Simulation summary

Within r²SCAN, Li7AgMg48Sc8O64 in No. 139 is found to have a magnetic moment per atom of 0.00 μB per atom.
Within RPBE, the (11-20) facet of Fe3Rh4Si in No. 166 is found to have a DFT-RPBE adsorption energy E_ads of C of 2.20 eV, a DFT-RPBE adsorption energy E_ads of O of -0.28 eV and a DFT-RPBE ΔΔE_ads(C − O) of 2.479 eV.
Within r²SCAN, the (112) facet of Sc4Ni3Ir in No. 47 (spin-restricted) is found to have a surface energy of 1.54 J/m^2.
Sn2WO5 in P21/c was studied in r²SCAN, where its volume equals 17.1 Å3/atom.